PBEsol ΔSCF on r2SCAN+rVV10 geometries predicts that a surface N atom (bonded to H and Si, and to Si of the adsorbate; accepting an H bond from N, donating an H bond to N; level with the adsorbate-free surface's top heavy atom) beside the adsorbed product of the step N-H* + Si(nPr)(OMe)3 → N-Si(nPr)(OMe)2* + MeOH on β-Si3N4(0001) surface with 6.0 NH2 and 6.0 NH groups per nm² (surface coverage 0.67 nm⁻²) (remark: its lab check passed, but had no case like this; the product may have lower forms) has a binding energy Eb of the nitrogen 1s level with respect to the vacuum level of the surface without adsorbates (calibrated to one measured line) of 401.46 eV and a XPS chemical shift of N 1s from the substrate component of 0.91 eV.

PBEsol ΔSCF on r2SCAN+rVV10 geometries gives an N atom (bonded to 3 H, and to Si of the surface) of intact adsorbed NH3 on dried amorphous SiO2, with strained, exposed Si and 1.4 free OH per nm² (coverage 0.69 per nm²) (remark: its lab check passed, but had no case like this; one small patch, and a learned potential made the glass; the surface is metastable, as it has a lower form) a binding energy Eb of the nitrogen 1s level with respect to the vacuum level of the surface without adsorbates (calibrated to one measured line) of 408.30 eV.